{"compound": "Cs₃AuSi₄", "space_group": "Pmmn, orthorhombic", "method": "r2SCAN meta-GGA", "energy offset between the first and second valence bands [eV]": 0.00}
{"compound": "C₁₁H₁₃NO₃", "space_group": "P1̄, triclinic", "method": "r2SCAN+rVV10", "energy offset between the first and second valence bands [eV]": 0.01}
{"compound": "KPHSe3", "space_group": "C2/m", "method": "r2SCAN+rVV10", "energy offset between the first and second valence bands [eV]": 0.23}
{"compound": "ordered Mg₀.₇₅Cd₀.₂₅Br₂", "space_group": "R3̄m, rhombohedral", "method": "r2SCAN+rVV10", "energy offset between the first and second valence bands [eV]": 0.00}
{"compound": "Tb2O3", "space_group": "Ia-3", "method": "r2SCAN meta-GGA", "energy offset between the first and second valence bands [eV]": 0.00}
{"compound": "K3PaSe8", "space_group": "I-42m", "method": "r2SCAN+rVV10", "energy offset between the first and second valence bands [eV]": 0.36}
{"compound": "Ac₂P₃N₇", "space_group": "C2/c, monoclinic", "method": "r2SCAN meta-GGA", "energy offset between the first and second valence bands [eV]": 0.00}
{"compound": "C₉H₇Cl₂NO", "space_group": "P1̄, triclinic", "method": "r2SCAN+rVV10", "energy offset between the first and second valence bands [eV]": 0.16}
{"compound": "C₁₀H₇ClN₂O₂", "space_group": "P2₁, monoclinic", "method": "r2SCAN+rVV10", "energy offset between the first and second valence bands [eV]": 0.10}
{"compound": "HfTiPd₂Sn₂", "space_group": "Pm, monoclinic", "method": "r2SCAN meta-GGA", "energy offset between the first and second valence bands [eV]": 0.00}
{"compound": "C15H16O3S", "space_group": "Pc", "method": "r2SCAN+rVV10", "energy offset between the first and second valence bands [eV]": 0.00}
{"compound": "Fr₂HBr", "space_group": "R3̄m, rhombohedral", "method": "r2SCAN+rVV10", "energy offset between the first and second valence bands [eV]": 1.75}
{"compound": "Zn₂SiO₄", "space_group": "Pnma, orthorhombic", "method": "r2SCAN meta-GGA", "energy offset between the first and second valence bands [eV]": 0.00}
{"compound": "Li4ErY3Se8", "space_group": "R-3m", "method": "r2SCAN meta-GGA", "energy offset between the first and second valence bands [eV]": 0.03}
{"compound": "LaAuO₂", "space_group": "R3̄m, rhombohedral", "method": "r2SCAN meta-GGA", "energy offset between the first and second valence bands [eV]": 0.00}
{"compound": "rock-salt BaO", "space_group": "Fm-3m", "method": "r2SCAN meta-GGA", "energy offset between the first and second valence bands [eV]": 0.14}